Calculated properties

formula & symmetry & theory & N(E) within ~0.4 eV of E_F [states/eV per atom] \\
\hline
Ga2Al3Se8 & C2/m & DFT-HSE06 & 0.230 \\